Computed values

Compound & Space group & Functional & Result \\
\hline
Ta$_3$B$_4$ & No. 71 & r²SCAN & min. optical phonon freq. at Γ (imag. as negative) 142.6 cm⁻¹ \\
CuNbVO$_6$ & No. 1 & HSE06 & net magnetization 0.11 Bohr magnetons per atom \\
Na$_2$LiAg$_3$C$_6$ & No. 155 & HSE06 & calculated energy gap 3.20 eV \\
BaRh$_2$Sb$_2$ & No. 139 & r²SCAN & average volume per atom 25.0 Å³/atom \\